First-principles data

Compound; Symmetry; System; Theory; Remark; Result
AlAsInSb; R3m, #160; neutral In-site vacancy (V_In) (next to 1 As and 3 Sb), 32-atom cell; HSE03; doubtful; "net spin moment of the cell 0.247 μB; largest spin moment on one atom 0.043 μB"
GeLa2Rh; Amm2, #38; neutral B interstitial (B_i), 24-atom cell; r²SCAN; -; density of states within about 0.4 eV of the Fermi level 0.674 states/eV per atom
Mo3Se6Te2Ti; Imm2, #44; -; rVV10; -; density of states within about 0.4 eV of the Fermi level 0.504 states/eV per atom
Sc8Te11Se; C2; -; r²SCAN; doubtful; mean electron mass 0.39 m_e